{"compound": "Al5 As1 N2 P2", "space_group": "R3m, #160", "method": "DFT-r2SCAN", "a [angstrom]": 3.586, "unit cell dimension c [angstrom]": 44.64, "ρ_calc [g/cm3]": 3.004, "⟨d_NN⟩ [angstrom]": 2.115, "distance from phosphorus to the closest atom in its first coordination shell [angstrom]": 2.274, "d_max from P to its first coordination shell [angstrom]": 2.343}
{"compound": "Hf1 Se2 Te2 Zr1", "space_group": "Cm, #8", "system": "+1.5% biaxial strain in the (100) plane", "method": "r2SCAN+D3(BJ)-ATM", "average volume per atom [Å³/atom]": 29.1}
{"compound": "BeTe", "space_group": "F-43m", "system": "+1.12% shear strain between [110] and [001]", "expt.": "unstrained BeTe (zinc blende, F-43m): smallest direct gap = 4.1 eV (300 K, optical reflection)", "method": "DFT-HSE06", "computed minimum direct band gap [eV]": 4.377}
{"compound": "In1 Ru1 Zn1 Zr1", "space_group": "F4̄3m, #216", "method": "SevenNet-l3i5 (machine-learned potential)", "average volume per atom [Å³/atom]": 17.7}
{"compound": "MnFe2Pt", "space_group": "I4/mmm", "system": "on the lattice of MnFe2Ni", "method": "OFR2", "remark": "doubtful", "computed VBM–CBM gap [eV]": 0.00}
{"compound": "Au2 Ba1 Sc1", "space_group": "P4/mmm, #123", "method": "HSE12s+SOC", "computed VBM–CBM gap [eV]": 0.00}
{"compound": "Ba2 F1 N1", "space_group": "R3̄m, #166", "system": "+2.4% biaxial strain in the (0001) plane", "method": "DFT-r2SCAN", "remark": "doubtful", "relative permittivity ε_r (electronic contribution, averaged over directions)": 4.856, "long-wavelength index of refraction (isotropic average)": 2.204}
{"compound": "Ag3 As1 S4", "space_group": "I4̄2m, #121", "method": "DD-r2SCANH", "computed VBM–CBM gap [eV]": 1.56}
{"compound": "Cs1 Sc1 Se1 Te1", "space_group": "R3m, #160", "method": "DFT-r2SCAN", "computed VBM–CBM gap [eV]": 1.33}
{"compound": "Mg1 O3 Zr1", "space_group": "R3̄, #148", "method": "AM05", "computed VBM–CBM gap [eV]": 4.58}
{"compound": "Mg2 Sc1 Sn1", "space_group": "P4/mmm, #123", "system": "+2.4% biaxial strain in the (001) plane", "method": "vdW-DF-cx", "N(E) within ~0.2 eV of E_F [states/eV per atom]": 0.401, "mean Fermi velocity ⟨v_F⟩ [10⁵ m/s]": 6.062, "strain energy E_s [meV per atom]": 10.05, "⟨σ_∥⟩ (tension positive) [GPa]": 3.065}
{"compound": "WRuIr2", "space_group": "Amm2", "method": "DFT-PBEsol", "computed VBM–CBM gap [eV]": 0.00}
{"compound": "Ta2Zr2GeSi", "space_group": "P4mm", "method": "SCAN", "N(E) within ~0.2 eV of E_F [states/eV per atom]": 0.633}
{"compound": "Al1 Cu1 Hg2 Se4", "space_group": "I4̄2m, #121", "method": "DFT-PBEsol", "stiffness matrix element C44 [GPa]": 27.56, "highest Gamma-point phonon wavenumber of the calculated cell [cm^-1]": 330.4, "VRH Poisson's ratio": 0.353, "aggregate compressional wave velocity V_P [km/s]": 3.585, "polycrystalline shear wave velocity [km/s]": 1.707, "elastic Debye temperature θ_D [K]": 196.1}
{"compound": "Cr2 N1 O1 Sc4 Zr2", "space_group": "I4/mmm, #139", "method": "PET-OMat-S (machine-learned potential)", "lowest zone-center optical phonon frequency (negative if imaginary) [cm^-1]": -52.03}
{"compound": "F5 In1 Zr1", "space_group": "Imm2, #44", "method": "vdW-DF", "remark": "doubtful", "CBM effective mass [m_e]": 2.71}